## reaction IrCp(CO)2* + O* → Ir(CO)2* + cyclo[CH(O)CHCHCHCH]* on Ir(211) precovered with 7.7 O per nm², surface cell area 1.82 nm²
r²SCAN+rVV10//rev-vdW-DF2 results
remark: the same calculation in rev-vdW-DF2 missed its lab check on clean surfaces' barriers; a lower path, on which other bonds change too, may exist; only an estimate, as no saddle converged; the clean surface's cell may differ in width; the clean surface's value is doubtful
difference in gas-referenced transition-state energy between the covered and clean surfaces (covered − clean): 3.90 eV